We ran DFT-r2SCAN on substitutional Ru on the Hf site in amorphous Hf41Si11N48 (unweighted average over sites) (remark: not checked against measurements; a learned potential made the glass; some hops don't start from their lowest state; sites were chosen for an easy hop of the host's atom) and found that its dopant–vacancy pair binding energy, adjacent Hf vacancy, positive if attractive is -0.76 eV. When substitutional Sn on the Hf site in amorphous Hf41Si11N48 (unweighted average over sites) is calculated with PBEsol on r2SCAN geometries (remark: not checked against measurements; a learned potential made the glass; some hops differ from the host atom's; sites were chosen for an easy hop of the host's atom), the dopant–vacancy pair binding energy, adjacent Hf vacancy, positive if attractive is 0.26 eV.